Computed values

| crystal | symmetry | theory | result |
|---|---|---|---|
| hexagonal Hf₄InSiC₂ | P6̄m2, #187 | DFT-r2SCAN | imaginary part of the dielectric constant due to interband transitions at 0.5 eV 42; imaginary part of the dielectric constant due to interband transitions at 0.75 eV 29; imaginary part of the dielectric constant due to interband transitions at 1 eV 29; imaginary part of the dielectric constant due to interband transitions at 1.25 eV 27; imaginary part of the dielectric constant due to interband transitions at 1.5 eV 24; imaginary part of the dielectric constant due to interband transitions at 2 eV 19 |
| cubic intermetallic LaAgZn₂ | Fm3̄m, #225 | DFT-r2SCAN | imaginary part of the dielectric constant due to interband transitions at 3 eV 8.3; imaginary part of the dielectric constant due to interband transitions at 5 eV 6.8 |